[LDA] CoIrW2 (space group #123): formation energy from the elements = -0.14 eV per atom
[GGA-PBEsol] ordered KSe0.5S0.5 (space group #186), +3% (0001) biaxial strain: theoretical direct band gap = 1.236 eV
[LDA (VWN)] Sn3Pb3S4Se2 (space group #156), uniaxial [0001] strain of +2%, laterally clamped: theoretical band-gap energy = 0.34 eV
[r²SCAN] NbCsNa2O4 (space group #121), -2% (001) biaxial strain: energy relative to the unstrained structure = 4.253 meV atom⁻¹, avg. in-plane stress (+ = tension) = -1.911 GPa
[SOGGA] PtRuSc2 (space group #123), +2% (100) biaxial strain: energy relative to the unstrained structure = 12.13 meV atom⁻¹, avg. in-plane stress (+ = tension) = 5.942 GPa
[HSE] LaIr2P2 (space group I4/mmm), at 6 GPa (remark: without LO-TO splitting): highest phonon wavenumber at q = 0 (without LO–TO splitting) = 434 1/cm
[GGA-PBEsol] Ni2SrAs2 (space group #139), -1.5% (100) biaxial strain: lowest optical phonon frequency at Γ (imaginary shown as negative) = -29.22 1/cm
[r²SCAN] Be8Se7O (space group #156): harmonic mean of the directional hole effective masses = 0.475 m_e, maximum phonon frequency at Γ (simulation cell) = 605.7 1/cm, mixing energy relative to BeO and BeSe in the P63mc structure = 143.2 meV atom⁻¹
[HSE] PbSn5S2Se2Te2 (space group #38) (remark: doubtful: the cell and its end members may not have kept one structure): mixing energy relative to Pb3SSeTe and Sn3SSeTe in the I4mm structure = -4.283 meV atom⁻¹
[MACE-MPA-0 (machine-learned potential)] Ta2NbC2 (space group #166) (remark: without LO-TO splitting): highest phonon wavenumber at q = 0 (without LO–TO splitting) = 633 1/cm
[HSE] Nb3ZrC2N2 (space group #123), same cell size and shape as TiNb3C2N2: electronic density of states near the Fermi level (within about 0.2 eV) = 0.328 states/eV per atom
[HSE12] SnNi4Gd (space group #65): electronic density of states near the Fermi level (within about 0.2 eV) = 0.326 states/eV per atom, near-EF spin polarization = -8.10 %, maximum site-projected spin moment = 6.982 Bohr magnetons
[WC] CuAuIn2 (space group P4/mmm), at 10 GPa: electronic density of states near the Fermi level (within about 0.2 eV) = 0.286 states/eV per atom
[rev-vdW-DF2] IrNaCs2Cl6 (space group #225), uniaxial [110] strain of +1.6%, laterally clamped: theoretical direct band gap = 1.373 eV
[GGA-PBEsol] AlInPAs (space group #25): mean atomic volume = 24.0 Å³/atom
[GGA-PBEsol] Au2SrBa3O4I2 (space group #8) (remark: without LO-TO splitting): highest phonon wavenumber at q = 0 (without LO–TO splitting) = 586 1/cm